Calculated properties

| formula | case | theory | remark | ¹⁷O quadrupolar coupling constant C_Q [MHz] |
|---|---|---|---|---|
| amorphous InGaZnO4 quenched at 3 K/ps | O atom (bonded to 2 In, 1 Ga and 1 Zn at 1.97 to 2.27 Å), quenched, defect-free, sample ID 1 | HSE06 on r²SCAN geometries | such values missed their lab check; a learned potential made the glass | -1.95 |